DFT results

According to RPBE//rev-vdW-DF2, the surface reaction Ru(acac)3(ads) → Ru(acac)2(ads) + acac(ads) on Ru(0001) at an initial O coverage of 5.0 nm⁻² (1.59 nm² cell, acac: acetylacetonate) (remark: the barrier may be far too high, as the path may not begin at the reactant's lowest pose; any barrier to entering the layer is left out; DFT didn't follow the whole path) has a transition-state energy referenced to the vapour-phase reactant of 2.86 eV.
At the RPBE//rev-vdW-DF2 level, the decomposition of surface-bound HCOOH to surface-bound COOH and H on Mo(110) with 4.5 coadsorbed N(CH3)2 per nm² (A = 1.12 nm²) (remark: the layer rearranges into a higher form than its reference, and a lower one may exist; any barrier to entering the layer is left out) shows a transition-state energy referenced to the vapour-phase reactant of 0.68 eV.
At the RPBE//rev-vdW-DF2 level, the reaction Ir(hfac)(CO)2* → Ir(CF3C(O)CC(CF3)O)(CO)2* + H* on Ir(111) precovered with 4.3 C2H5 per nm² (1.61 nm² cell, hfac: hexafluoroacetylacetonate) (remark: the barrier may be too high, as the path starts above the reactants' lowest state; any barrier to entering the layer is left out) shows a transition-state energy referenced to the vapour-phase reactant of 3.65 eV.